Computed values

Q: What does r²SCAN+rVV10 give for an N atom (in a molecule with no bond to the surface; bonded to H and 2 C; accepting an H bond from O) of intact adsorbed HNMe2 on a-SiO2 functionalized with OH at 4.1 groups/nm² (surface concentration Γ = 0.69 nm⁻²) (remark: one small patch, and a learned potential made the glass; the surface is metastable, as it has a lower form; at best metastable, as a reacted form is lower)?
A: The bond length N-H is 1.02 Å, the bond length N-C is 1.47 Å, the hydrogen-bond length from H to its acceptor (accepted from O) is 1.50 Å and the height above the adsorbate-free surface's top heavy atom is 0.5 Å.

Q: What does r²SCAN + T-matrix and Boltzmann transport give for an indium-for-silicon substitution in 4H-silicon carbide in P6_3mc (4H structure, h site of the Si sublattice, defect charge -1, 1 × 10^20 defects per cm³, scattering by free carriers omitted, mean over directions) (remark: this method missed its lab check on dopants that give free carriers; the defect's scattering is probably a little low)?
A: The reduction of the lattice thermal conductivity at 300 K is 61 % and the added thermal resistivity at 300 K is 3.7 m K/kW.

Task: estimate the r²SCAN-D4//ωB97X-D3(BJ) result for the gas-phase electron-impact dissociative ionization PtBr3 + e⁻ → Br⁺ + PtBr2 + 2e⁻ (remark: not checked against measurements).
Answer: thermochemical threshold energy at 0 K 13.51 eV

Task: estimate the ωB97M(2)//PBE0-D3(BJ) result for the gas-phase reaction LaI3 + H2O → LaI2(OH) + HI (remark: not checked against measurements).
Answer: reaction enthalpy at 298 K 32.2 kJ/mol

Q: What does CCSD(T)//ωB97X-D3(BJ) give for the gas-phase electron-impact dissociative ionization SiH3F + e⁻ → H⁺ + SiH2F + 2e⁻ (remark: not checked against measurements)?
A: The thermochemical threshold energy at 0 K is 17.61 eV.

Q: What does ωB97M-V//r²SCAN+rVV10 give for CH3F adsorbed on Si(100)-(2×1), with one OH and one H on each dimer, and every OH on the same side of the row (coverage 0.85 per nm², intact) (remark: not checked against measurements)?
A: The adsorption energy (negative if bound) is -0.33 eV.

Task: estimate the DD-PBE0 on HSE06 geometries result for a zinc-for-silicon substitution in sinoite (disilicon dinitride oxide) (charge 0, spin 1, about C1 symmetry, nucleus: Si with 1 O at 1.61 Å and 3 N at 1.71 to 1.73 Å, 1.73 Å from the atom with the most spin).
Answer: net spin on the atom (in its Voronoi cell) -0.001 electrons

Task: estimate the LAK on r²SCAN geometries result for an O atom (bonded to 2 In and 1 Ga; 2.68 Å from the defect) at interstitial H (charge -1; as a hydroxyl; nearest metals In at 2.5 Å, Zn at 2.5 Å, In at 2.6 Å, In at 2.6 Å and Zn at 2.7 Å) in a-InGaZnO (In:Ga:Zn = 2:1:1) (remark: such values missed their lab check; a learned potential made the glass; metals trap two of the electrons, and in HSE06 such forms are almost never as stable as charge +1).
Answer: quadrupole coupling C_Q of ¹⁷O 5.30 MHz

Task: estimate the rev-vdW-DF2//r²SCAN+rVV10 result for the reaction MoCl5 → MoCl4* + Cl* at a full inhibitor layer of acetylacetone (enol) (bound by Hacac + OH* → C5H7O2* + H2O; 3.3 per nm²), less one molecule per cell, on amorphous HfO2 with 6.7 OH per nm² (1.19 nm² cell) (remark: not checked against measurements; one patch of a glass that a learned potential made; the top may be a constrained point on the way into the layer).
Answer: transition-state energy (relative to the separated reactants) 0.01 eV and shift of the transition-state energy by the inhibitor (inhibited less uninhibited surface, each at its best site) 2.17 eV

Task: estimate the r²SCAN on r²SCAN+rVV10 geometries result for a C atom (bonded to 3 H and Si; one of 2 alike) of intact adsorbed SiMe2(NMe2)2 on uncovered (111) face of CoSi2 with a terminal silicon–cobalt–silicon trilayer (surface concentration Γ = 0.91 nm⁻²).
Answer: Bader charge of C (ground state) -0.78 e and range of the initial-state C 1s shifts over the like atoms (highest less lowest) 0.34 eV

Q: What does r²SCAN-D4//ωB97X-D3(BJ) give for the gas-phase reaction HfI4 + Si(NH2)(OSiH3)3 → Hf(NH2)I3 + SiI(OSiH3)3 (second reactant: a molecular model of an amino group on oxide; surface modeled: silicon oxynitride) (remark: not checked against measurements; the saddle lies below the separated products; another of the model's groups binds in the highest saddle, which may lie too low)?
A: The activation enthalpy at 298 K (from separated reactants, singlet path) is 34.5 kJ/mol.

Q: What does LAK with a full core hole on r²SCAN geometries give for an O atom (neighbours Ga at 1.82 Å (which has 4 O), In at 2.11 Å (6 O), In at 2.34 Å (6 O)) in a-InGaZnO (In:Ga:Zn = 4:1:1) (quenched, defect-free, sample ID 3, 1 eV broadening applied, energy calibrant: measured ZnO peak) (remark: such values missed their lab check; a learned potential made the glass)?
A: The onset of the O K-edge absorption (where the cross-section reaches 0.25 Mb) is 531.36 eV, the centroid of the O K-edge absorption (over 528 to 548 eV) is 538.27 eV, the peak energy of the O K-edge absorption (1st of 3 peaks) is 533.4 eV, the peak energy of the O K-edge absorption (2nd of 3 peaks) is 537.6 eV and the peak energy of the O K-edge absorption (3rd of 3 peaks) is 545.5 eV.

Task: estimate the r²SCAN ΔSCF on r²SCAN+rVV10 geometries result for a Cl atom (bonded to Si of the surface) of reacted AlMe2Cl (split into CH3Al (on N), CH3 (on Si) and Cl (on Si)) on bare β-Si3N4(10-10) (coverage 0.76 per nm²) (remark: not checked against measurements; other products may be lower).
Answer: core-level Cl 2p3/2 binding-energy shift (relative to Cl bonded to Al in gaseous AlMe2Cl) 0.31 eV, initial-state part of the Cl 2p3/2 shift (relative to Cl bonded to Al in gaseous AlMe2Cl) 1.56 eV and final-state (screening) part of the Cl 2p3/2 shift (relative to Cl bonded to Al in gaseous AlMe2Cl) -1.25 eV

Q: What does optB88-vdW//rev-vdW-DF2 give for (CH3)3CN adsorbed on Mo(111) (supercell area of 1.55 nm²) (remark: not checked against measurements; the surface itself rearranges; a forced packing, past saturation)?
A: The mean formation energy per adsorbate (5.2 per nm², against CH4(g), NH3(g) and H2(g)) is 2.76 eV.

Q: What does rev-vdW-DF2 on r²SCAN+rVV10 geometries give for one N2 molecule in Si32P4O74 supercell representing PSG with Si/P = 8 (most stable site in a single supercell, center 3.25 Å from the nearest unperturbed host atom, shortest guest–host distance d(N–O) = 3.13 Å) (remark: not checked against measurements; the glass is a bond-switching model)?
A: The solution energy (from the free gas, negative if bound) is -0.27 eV.

Task: estimate the ωB97X-D3(BJ) result for gaseous Zr(OMe)3⁻ (singlet, anion of: trimethoxozirconium).
Answer: Zr-O distance (center to ligand) 1.957 Å and O-Zr-O angle 120 degrees

Q: What does B2GP-PLYP-D3(BJ)//ωB97X-D3(BJ) give for electron-impact dissociative attachment of IrOBr gas forming IrBr and O⁻ (remark: not checked against measurements)?
A: The thermochemical threshold energy at 0 K is 4.10 eV.

Q: What does r²SCAN+rVV10 give for Pca21-phase HfO2 doped with 6.25% Y and 6.25% Gd (cation-site basis) and containing 3.12% compensating O vacancies (O-site basis) (zero pressure, one Hf28Y2Gd2O62 SQS) (remark: not checked against measurements)?
A: The Hill bulk modulus is 212 GPa and the Hill shear modulus is 95 GPa.

Task: estimate the r²SCAN result for aluminum atom replacing nickel at the Σ3 [1-10](111) symmetric tilt grain boundary in NiAl of CsCl type (0.57 nm² per antisite atom) (remark: not checked against measurements; a lower, rearranged form isn't counted).
Answer: Rice-Wang change in the work of separation per antisite atom (negative if embrittling) (antisite atom left where the cleavage finds it) -0.78 eV, change in the work of separation per area (antisite atom left where the cleavage finds it) -0.22 J/m² and free-surface segregation energy from a substitutional site in bulk NiAl (negative if bound) (antisite atom left where the cleavage finds it) -1.47 eV

Q: What does r²SCAN with half a core hole give for an O atom (neighbours Ga at 1.84 Å (which has 5 O), Ga at 1.85 Å (4 O), In at 2.21 Å (5 O)) in a-InGaZnO (In:Ga:Zn = 1:3:2) (quenched configuration 2, free of defects, after an energy-lowering rearrangement, broadening width 1 eV, measured ZnO peak used as the energy calibration standard) (remark: such values missed their lab check; a learned potential made the glass)?
A: The onset of the O K-edge absorption (where the cross-section reaches 0.25 Mb) is 532.23 eV, the centroid of the O K-edge absorption (over 528 to 548 eV) is 539.23 eV, the peak energy of the O K-edge absorption (1st of 4 peaks) is 535.4 eV, the peak energy of the O K-edge absorption (2nd of 4 peaks) is 537.8 eV, the peak energy of the O K-edge absorption (3rd of 4 peaks) is 541.0 eV and the peak energy of the O K-edge absorption (4th of 4 peaks) is 546.1 eV.

Task: estimate the harmonic transition-state theory on optB88-vdW//rev-vdW-DF2 result for the reaction CH3NH2* → CH3* + NH2* on Si-terminated IrSi(011) (axes b < a < c) (remark: the same calculation in rev-vdW-DF2 missed its lab check on barriers).
Answer: log10 of the forward rate constant in s⁻¹ (200 °C) -4.9, log10 of the forward rate constant in s⁻¹ (300 °C) -1.7, log10 of the forward rate constant in s⁻¹ (400 °C) 0.6, log10 of the backward rate constant in s⁻¹ (300 °C, per site at unit coverages) -9.8 and log10 of the reaction probability per collision from the gas (300 °C) -5.8

Q: What does r²SCAN+rVV10 give for m-ZrO2 (space group P21/c) with substitutional Y at 12.5% and Ge at 6.25% of cation sites plus charge-compensating vacancies at 3.12% of O sites (zero pressure, one Zr26Y4Ge2O62 SQS) (remark: not checked against measurements)?
A: The Hill bulk modulus is 188 GPa and the Hill shear modulus is 79 GPa.

Task: estimate the ωB97M-V//ωB97X-D3(BJ) result for the gas-phase dissociation PhOMe⁻ (in loosely held pieces) → C7H7O⁻ (SMILES [CH2]Oc1ccccc1) + H (parent molecule: anisole) (remark: not checked against measurements; the ion is at best metastable).
Answer: dissociation energy at 0 K 3.16 eV

Task: estimate the HSE06 on r²SCAN+rVV10 geometries result for Hf0.5Zr0.5O2:Gd (Pca2₁, 6.25% cation-site substitution, 1.56% of O sites vacant for charge balance) (no applied stress, one quasirandom Hf15Zr15Gd2O63 supercell, single-domain homogeneous reversal, Pbcm-mediated, O crossing from one side of the cation planes to the other) (remark: not checked against measurements).
Answer: switching barrier 172.0 meV per formula unit

Task: estimate the scalar-relativistic ωB97M-V result for a free pair of neutral manganese and rhenium atoms (unrestricted formalism, lowest electronic state obtained) (remark: unlike r2SCAN's).
Answer: net number of unpaired spins (2.2 Å apart) 0.00

Q: What does HSE give for a-In-Zn-O (In:Zn = 1:5) containing an O_i defect (remark: a learned potential made the glass; not checked against measurements, and a related check on crystals missed)?
A: The standard deviation over sites of the transition level (0/-2) is 0.23 eV and the standard deviation over sites of the transition level above valence band (0/-2) is 0.18 eV.

Q: What does transition-state theory on PBE0-D3(BJ) give for the gas-phase reaction Ni(MeCp)2 + HF → Ni(MeCp)F + MeCpH (remark: not checked against measurements; the saddle lies below the separated products; the barrier from the reactants' complex may be much higher)?
A: The log10 of the rate per molecule in s⁻¹ under 100 Pa of the co-reactant (200 °C) is -2.7, the log10 of the rate per molecule in s⁻¹ under 100 Pa of the co-reactant (300 °C) is -1.7 and the log10 of the rate per molecule in s⁻¹ under 100 Pa of the co-reactant (400 °C) is -1.0.

Q: What does r²SCAN-D4//ωB97X-D3(BJ) give for the gas-phase dissociative ionization e⁻ + IrCp(cod) → IrCp⁺ + cod + 2 e⁻ (cod: 1,5-cyclooctadiene) (remark: not checked against measurements)?
A: The thermochemical threshold energy at 0 K is 11.87 eV.

Q: What does ωB97M-V//ωB97X-D3(BJ) give for the gas-phase dissociative ionization e⁻ + Ge(O)H → GeH⁺ + O + 2 e⁻ (remark: not checked against measurements)?
A: The thermochemical threshold energy at 0 K is 12.11 eV.

Task: estimate the HISS result for an O vacancy near the interface of amorphous HfO2 on amorphous SiO2 (2.0 Å into the amorphous HfO2 from interface 1, total charge 0, reaction: among the atoms of the O vacancy + H2, a step that breaks Hf-H, Hf-O, Hf-H, Hf-O, Hf-O and Hf-H and forms Hf-O, Hf-H, Hf-O, Hf-O, Hf-O, Hf-O, Hf-H, Hf-H and O-Si) (remark: one path at one site in one model; a more direct path may be much lower; may include a change elsewhere in the stack; not checked against measurements).
Answer: energy of the transition state relative to the neutral site alone and H2 in the gas -0.39 eV

Task: estimate the r²SCAN+rVV10 result for a C atom (bonded to 3 H and C; C-C 1.53 Å; one of 2 alike) of gaseous N,N'-diisopropylacetamidine (HiPr-amd) (isolated molecular species).
Answer: bond length C-H 1.09 Å

Task: estimate the r²SCAN+rVV10 result for charge-compensated Sb-doped tetragonal Hf0.5Zr0.5O2 (P42/nmc) with Sb on 6.25% of cation sites and vacancies on 1.56% of O sites (zero pressure, one Hf15Zr15Sb2O63 SQS) (remark: not checked against measurements; the tetragonal cell is distorted, and is tetragonal only on average).
Answer: Hill bulk modulus 202 GPa and Hill shear modulus 64 GPa